Simulation summary

compound, case, functional, remark, "annealed-surface reaction energy, separated reactants to adsorbed products [eV]"
clean Ru(0001) surface, "reaction benzotriazole → C6H4N3* + H* (by N-H scission), A = 1.01 nm² per cell", RPBE//r2SCAN+rVV10, not checked against measurements, -0.72